First-principles data

Calculations on orthorhombic W₂OsB₂ [Pnnm, No. 58] (r²SCAN geometry, c < a < b setting) with PBEsol + Boltzmann transport with a constant mean free path (remark: not checked against measurements) yield a three-axis-averaged transverse orbital Δρ/ρ(0) at Bℓ = 100 T nm (ℓ the mean free path) of 3.8 %, a three-axis-averaged transverse orbital Δρ/ρ(0) at Bℓ = 1000 T nm (ℓ the mean free path) of 73 %, an orbital Δρ/ρ (B ∥ I, three-axis average, Bℓ = 100 T nm) of 2.2 % and an orbital Δρ/ρ (B ∥ I, three-axis average, Bℓ = 1000 T nm) of 31 %.

With HSE06 + Boltzmann transport with a constant mean free path, we obtain for tetragonal LaI₂ [I4/mmm, No. 139] (at the r2SCAN equilibrium geometry) (remark: not checked against measurements; without dispersion, so weakly bound layers or chains may lie too far apart) a three-axis-averaged transverse orbital Δρ/ρ(0) at Bℓ = 100 T nm (ℓ the mean free path) of 0.26 %, a three-axis-averaged transverse orbital Δρ/ρ(0) at Bℓ = 1000 T nm (ℓ the mean free path) of 16 %, an orbital Δρ/ρ (B ∥ I, three-axis average, Bℓ = 100 T nm) of 0.26 % and an orbital Δρ/ρ (B ∥ I, three-axis average, Bℓ = 1000 T nm) of 16 %.

With PBEsol + Boltzmann transport with a constant mean free path, we obtain for fluorite-type CoSi2 [Fm-3m] (r2SCAN structure) (remark: not checked against measurements) a three-axis-averaged transverse orbital Δρ/ρ(0) at Bℓ = 100 T nm (ℓ the mean free path) of 0.21 %, a three-axis-averaged transverse orbital Δρ/ρ(0) at Bℓ = 1000 T nm (ℓ the mean free path) of 7.7 %, an orbital Δρ/ρ (B ∥ I, three-axis average, Bℓ = 100 T nm) of 0.16 % and an orbital Δρ/ρ (B ∥ I, three-axis average, Bℓ = 1000 T nm) of 6.1 %.

Calculations on CsK2 [P63/mmc] (r2SCAN structure) with r²SCAN with spin–orbit coupling + Boltzmann transport with a constant mean free path (remark: not checked against measurements) yield a three-axis-averaged transverse orbital Δρ/ρ(0) at Bℓ = 100 T nm (ℓ the mean free path) of 7.4 %, a three-axis-averaged transverse orbital Δρ/ρ(0) at Bℓ = 1000 T nm (ℓ the mean free path) of 130 %, an orbital Δρ/ρ (B ∥ I, three-axis average, Bℓ = 100 T nm) of 2.9 % and an orbital Δρ/ρ (B ∥ I, three-axis average, Bℓ = 1000 T nm) of 34 %.

With r²SCAN + Boltzmann transport with a constant mean free path, we obtain for hexagonal Lu₅Ge₃C [P6₃/mcm, No. 193] (at the r2SCAN equilibrium geometry) (remark: not checked against measurements) a three-axis-averaged transverse orbital Δρ/ρ(0) at Bℓ = 100 T nm (ℓ the mean free path) of 3.0 %, a three-axis-averaged transverse orbital Δρ/ρ(0) at Bℓ = 1000 T nm (ℓ the mean free path) of 63 %, an orbital Δρ/ρ (B ∥ I, three-axis average, Bℓ = 100 T nm) of 1.5 % and an orbital Δρ/ρ (B ∥ I, three-axis average, Bℓ = 1000 T nm) of 23 %.

Calculations on hexagonal SnTaS₂ [P6₃/mmc, No. 194] (at the r2SCAN equilibrium geometry) with r²SCAN with spin–orbit coupling + Boltzmann transport with a constant mean free path (remark: not checked against measurements) yield a three-axis-averaged transverse orbital Δρ/ρ(0) at Bℓ = 100 T nm (ℓ the mean free path) of 1.1 %, a three-axis-averaged transverse orbital Δρ/ρ(0) at Bℓ = 1000 T nm (ℓ the mean free path) of 24 %, an orbital Δρ/ρ (B ∥ I, three-axis average, Bℓ = 100 T nm) of 0.089 % and an orbital Δρ/ρ (B ∥ I, three-axis average, Bℓ = 1000 T nm) of 1.0 %.

Calculations on tetragonal BaMgGe [P4/nmm, No. 129] (at the r2SCAN equilibrium geometry) with r²SCAN with spin–orbit coupling + Boltzmann transport with a constant mean free path (remark: not checked against measurements; its Fermi surface is small, so slight doping could change this greatly) yield a three-axis-averaged transverse orbital Δρ/ρ(0) at Bℓ = 100 T nm (ℓ the mean free path) of 3.1 %, a three-axis-averaged transverse orbital Δρ/ρ(0) at Bℓ = 1000 T nm (ℓ the mean free path) of 110 %, an orbital Δρ/ρ (B ∥ I, three-axis average, Bℓ = 100 T nm) of 0.91 % and an orbital Δρ/ρ (B ∥ I, three-axis average, Bℓ = 1000 T nm) of 11 %.

Calculations on rock-salt LaTe (at the r2SCAN equilibrium geometry) with r²SCAN with spin–orbit coupling + Boltzmann transport with a constant mean free path (remark: not checked against measurements; without dispersion, so weakly bound layers or chains may lie too far apart) yield a three-axis-averaged transverse orbital Δρ/ρ(0) at Bℓ = 100 T nm (ℓ the mean free path) of 0.46 %, a three-axis-averaged transverse orbital Δρ/ρ(0) at Bℓ = 1000 T nm (ℓ the mean free path) of 10 %, an orbital Δρ/ρ (B ∥ I, three-axis average, Bℓ = 100 T nm) of 0.24 % and an orbital Δρ/ρ (B ∥ I, three-axis average, Bℓ = 1000 T nm) of 1.9 %.

Calculations on tetragonal Hf₂CuSb₃ [P4̄m2, No. 115] (at the r2SCAN equilibrium geometry) with LAK + Boltzmann transport with a constant mean free path (remark: not checked against measurements) yield a three-axis-averaged transverse orbital Δρ/ρ(0) at Bℓ = 100 T nm (ℓ the mean free path) of 1.3 %, a three-axis-averaged transverse orbital Δρ/ρ(0) at Bℓ = 1000 T nm (ℓ the mean free path) of 47 %, an orbital Δρ/ρ (B ∥ I, three-axis average, Bℓ = 100 T nm) of 0.40 % and an orbital Δρ/ρ (B ∥ I, three-axis average, Bℓ = 1000 T nm) of 6.0 %.

Calculations on RbAu4In6 [P-6m2] (r2SCAN structure) with PBEsol + Boltzmann transport with a constant mean free path (remark: not checked against measurements) yield a three-axis-averaged transverse orbital Δρ/ρ(0) at Bℓ = 100 T nm (ℓ the mean free path) of 4.0 %, a three-axis-averaged transverse orbital Δρ/ρ(0) at Bℓ = 1000 T nm (ℓ the mean free path) of 83 %, an orbital Δρ/ρ (B ∥ I, three-axis average, Bℓ = 100 T nm) of 1.5 % and an orbital Δρ/ρ (B ∥ I, three-axis average, Bℓ = 1000 T nm) of 23 %.

With HSE06 + Boltzmann transport with a constant mean free path, we obtain for CaRh3B2 [P6/mmm] (r2SCAN structure) (remark: not checked against measurements) a three-axis-averaged transverse orbital Δρ/ρ(0) at Bℓ = 100 T nm (ℓ the mean free path) of 1.7 %, a three-axis-averaged transverse orbital Δρ/ρ(0) at Bℓ = 1000 T nm (ℓ the mean free path) of 44 %, an orbital Δρ/ρ (B ∥ I, three-axis average, Bℓ = 100 T nm) of 0.33 % and an orbital Δρ/ρ (B ∥ I, three-axis average, Bℓ = 1000 T nm) of 8.5 %.

With r²SCAN with spin–orbit coupling + Boltzmann transport with a constant mean free path, we obtain for SrRu2As2 [I4/mmm] (r2SCAN structure) (remark: not checked against measurements) a three-axis-averaged transverse orbital Δρ/ρ(0) at Bℓ = 100 T nm (ℓ the mean free path) of 0.42 %, a three-axis-averaged transverse orbital Δρ/ρ(0) at Bℓ = 1000 T nm (ℓ the mean free path) of 18 %, an orbital Δρ/ρ (B ∥ I, three-axis average, Bℓ = 100 T nm) of 0.071 % and an orbital Δρ/ρ (B ∥ I, three-axis average, Bℓ = 1000 T nm) of 2.1 %.

Calculations on tetragonal Hf₂Ni₂Sn [P4₂/mnm, No. 136] (at the r2SCAN equilibrium geometry) with r²SCAN + Boltzmann transport with a constant mean free path (remark: not checked against measurements) yield a three-axis-averaged transverse orbital Δρ/ρ(0) at Bℓ = 100 T nm (ℓ the mean free path) of 2.5 %, a three-axis-averaged transverse orbital Δρ/ρ(0) at Bℓ = 1000 T nm (ℓ the mean free path) of 67 %, an orbital Δρ/ρ (B ∥ I, three-axis average, Bℓ = 100 T nm) of 0.93 % and an orbital Δρ/ρ (B ∥ I, three-axis average, Bℓ = 1000 T nm) of 18 %.

Calculations on Zr5SiSb3 [P63/mcm] (r2SCAN structure) with HSE06 + Boltzmann transport with a constant mean free path (remark: not checked against measurements) yield a three-axis-averaged transverse orbital Δρ/ρ(0) at Bℓ = 100 T nm (ℓ the mean free path) of 4.8 %, a three-axis-averaged transverse orbital Δρ/ρ(0) at Bℓ = 1000 T nm (ℓ the mean free path) of 93 %, an orbital Δρ/ρ (B ∥ I, three-axis average, Bℓ = 100 T nm) of 2.6 % and an orbital Δρ/ρ (B ∥ I, three-axis average, Bℓ = 1000 T nm) of 38 %.

Calculations on orthorhombic LuIrSi [Pnma, No. 62] (r²SCAN meta-GGA geometry, axes labelled c, a, b from longest to shortest) with r²SCAN + Boltzmann transport with a constant mean free path (remark: not checked against measurements) yield a three-axis-averaged transverse orbital Δρ/ρ(0) at Bℓ = 100 T nm (ℓ the mean free path) of 0.54 %, a three-axis-averaged transverse orbital Δρ/ρ(0) at Bℓ = 1000 T nm (ℓ the mean free path) of 27 %, an orbital Δρ/ρ (B ∥ I, three-axis average, Bℓ = 100 T nm) of 0.27 % and an orbital Δρ/ρ (B ∥ I, three-axis average, Bℓ = 1000 T nm) of 9.6 %.

With r²SCAN + Boltzmann transport with a constant mean free path, we obtain for Li3Ga2 [R-3m] (r2SCAN structure) (remark: not checked against measurements) a three-axis-averaged transverse orbital Δρ/ρ(0) at Bℓ = 100 T nm (ℓ the mean free path) of 0.86 %, a three-axis-averaged transverse orbital Δρ/ρ(0) at Bℓ = 1000 T nm (ℓ the mean free path) of 18 %, an orbital Δρ/ρ (B ∥ I, three-axis average, Bℓ = 100 T nm) of 0.33 % and an orbital Δρ/ρ (B ∥ I, three-axis average, Bℓ = 1000 T nm) of 13 %.

With LAK + Boltzmann transport with a constant mean free path, we obtain for YPd2Al [P63/mmc] (r2SCAN structure) (remark: not checked against measurements) a three-axis-averaged transverse orbital Δρ/ρ(0) at Bℓ = 100 T nm (ℓ the mean free path) of 2.4 %, a three-axis-averaged transverse orbital Δρ/ρ(0) at Bℓ = 1000 T nm (ℓ the mean free path) of 45 %, an orbital Δρ/ρ (B ∥ I, three-axis average, Bℓ = 100 T nm) of 1.2 % and an orbital Δρ/ρ (B ∥ I, three-axis average, Bℓ = 1000 T nm) of 18 %.

With r²SCAN + Boltzmann transport with a constant mean free path, we obtain for tetragonal HfVSi [P4/nmm, No. 129] (at the r2SCAN equilibrium geometry) (remark: not checked against measurements) a three-axis-averaged transverse orbital Δρ/ρ(0) at Bℓ = 100 T nm (ℓ the mean free path) of 1.1 %, a three-axis-averaged transverse orbital Δρ/ρ(0) at Bℓ = 1000 T nm (ℓ the mean free path) of 27 %, an orbital Δρ/ρ (B ∥ I, three-axis average, Bℓ = 100 T nm) of 0.27 % and an orbital Δρ/ρ (B ∥ I, three-axis average, Bℓ = 1000 T nm) of 6.2 %.

With LAK + Boltzmann transport with a constant mean free path, we obtain for Hf2InC MAX phase [P63/mmc] (r2SCAN structure) (remark: not checked against measurements) a three-axis-averaged transverse orbital Δρ/ρ(0) at Bℓ = 100 T nm (ℓ the mean free path) of 1.3 %, a three-axis-averaged transverse orbital Δρ/ρ(0) at Bℓ = 1000 T nm (ℓ the mean free path) of 45 %, an orbital Δρ/ρ (B ∥ I, three-axis average, Bℓ = 100 T nm) of 0.30 % and an orbital Δρ/ρ (B ∥ I, three-axis average, Bℓ = 1000 T nm) of 5.5 %.

With r²SCAN + Boltzmann transport with a constant mean free path, we obtain for monoclinic AgMo₆Te₆ [C2/m, No. 12] (structure optimized with r2SCAN, axes chosen so that a > c > b) (remark: not checked against measurements; without dispersion, so weakly bound layers or chains may lie too far apart) a three-axis-averaged transverse orbital Δρ/ρ(0) at Bℓ = 100 T nm (ℓ the mean free path) of 0.55 %, a three-axis-averaged transverse orbital Δρ/ρ(0) at Bℓ = 1000 T nm (ℓ the mean free path) of 26 %, an orbital Δρ/ρ (B ∥ I, three-axis average, Bℓ = 100 T nm) of 0.30 % and an orbital Δρ/ρ (B ∥ I, three-axis average, Bℓ = 1000 T nm) of 12 %.

Calculations on tetragonal LaIrAs [I4₁md, No. 109] (at the r2SCAN equilibrium geometry) with HSE06 + Boltzmann transport with a constant mean free path (remark: not checked against measurements) yield a three-axis-averaged transverse orbital Δρ/ρ(0) at Bℓ = 100 T nm (ℓ the mean free path) of 1.7 %, a three-axis-averaged transverse orbital Δρ/ρ(0) at Bℓ = 1000 T nm (ℓ the mean free path) of 42 %, an orbital Δρ/ρ (B ∥ I, three-axis average, Bℓ = 100 T nm) of 0.46 % and an orbital Δρ/ρ (B ∥ I, three-axis average, Bℓ = 1000 T nm) of 8.6 %.

Calculations on hexagonal LuIrSn [P6̄2m, No. 189] (at the r2SCAN equilibrium geometry) with PBEsol + Boltzmann transport with a constant mean free path (remark: not checked against measurements) yield a three-axis-averaged transverse orbital Δρ/ρ(0) at Bℓ = 100 T nm (ℓ the mean free path) of 1.5 %, a three-axis-averaged transverse orbital Δρ/ρ(0) at Bℓ = 1000 T nm (ℓ the mean free path) of 34 %, an orbital Δρ/ρ (B ∥ I, three-axis average, Bℓ = 100 T nm) of 0.71 % and an orbital Δρ/ρ (B ∥ I, three-axis average, Bℓ = 1000 T nm) of 14 %.

Calculations on Li2AgPb [F-43m] (r2SCAN structure) with LAK + Boltzmann transport with a constant mean free path (remark: not checked against measurements) yield a three-axis-averaged transverse orbital Δρ/ρ(0) at Bℓ = 100 T nm (ℓ the mean free path) of 0.75 %, a three-axis-averaged transverse orbital Δρ/ρ(0) at Bℓ = 1000 T nm (ℓ the mean free path) of 24 %, an orbital Δρ/ρ (B ∥ I, three-axis average, Bℓ = 100 T nm) of 0.80 % and an orbital Δρ/ρ (B ∥ I, three-axis average, Bℓ = 1000 T nm) of 19 %.

Calculations on α-V₃S (at the r2SCAN equilibrium geometry) with HSE06 + Boltzmann transport with a constant mean free path (remark: not checked against measurements) yield a three-axis-averaged transverse orbital Δρ/ρ(0) at Bℓ = 100 T nm (ℓ the mean free path) of 1.4 %, a three-axis-averaged transverse orbital Δρ/ρ(0) at Bℓ = 1000 T nm (ℓ the mean free path) of 46 %, an orbital Δρ/ρ (B ∥ I, three-axis average, Bℓ = 100 T nm) of 1.3 % and an orbital Δρ/ρ (B ∥ I, three-axis average, Bℓ = 1000 T nm) of 44 %.